rigid-ion Morse (force field) run on Mg₄SiGeO₈ (No. 216) finished: bulk modulus B = 174 GPa
HSE run on Mg2ScCu (F-43m) finished: bulk modulus B = 57 GPa